Computed values

According to r²SCAN, the (211) surface of TbFe4P12 in Im-3 (ending in P over FeP2 (out of Fe2P2) and P) has a vacuum work function of 4.76 eV.